Calculations on one HF molecule on free-standing monolayer h-BN with a triangular nine-atom hole (six B and three N) whose 9 rim atoms each carry one H (in its physisorption well on the way out) with r2SCAN+rVV10 yield a maximal single-atom displacement in the host sheet of 0.53 angstrom and a net spin magnetisation of 0.00 μ_B.